When orthorhombic TaNbCS (space group Imm2) is calculated with GGA-PBEsol (remark: doubtful: it includes the strain energy of another functional's geometry), the energy of formation is -0.82 eV per atom.
When trigonal Li2CuHgSb2 (lithium copper mercury antimonide) (space group P3m1) ((3+3) SL) is calculated with GGA-PBEsol, the density is 7.071 g/cm³, the mean distance to the nearest neighbour is 2.725 Å, the lattice constant a is 4.411 Å, the lattice constant c is 21.80 Å, the mean distance from Hg to its 7 nearest neighbours is 2.824 Å and the mean distance from Cu to its 7 nearest neighbours is 2.680 Å.
When orthorhombic TiVO4 (titanium vanadium oxide) (space group Pnc2) is calculated with WC, the net moment is 0.17 μB per atom.
We ran GGA-PBEsol on rhombohedral Mg-Li-Au compound Mg2LiAu (space group R-3m) ((2+2) SL) and found that its energy of formation is -0.40 eV per atom.
We ran GGA-PBEsol on tetragonal V-Co compound VCo3 (space group I4/mmm) and found that its energy of formation is -0.15 eV per atom.
When orthorhombic ordered Hf0.5Zr0.5V2 (space group Pmma) ((2+2) SL) is calculated with GGA-PBEsol (remark: doubtful: it relaxed to a cell whose proportions differ from the given one's by over 8%), the density of states within about 0.4 eV of the Fermi level is 1.833 states/eV per atom.
We ran RPBE on monoclinic Fe-Pt-Ni compound FePtNi2 (space group P2/m) and found that its net moment is 1.17 μB per atom.
We ran PET-MAD-S 1.6+D3(BJ) (machine-learned potential) on trigonal NaBiTeSe (space group P3m1) ((2+2) SL) and found that its volume is 36.8 Å³ per atom.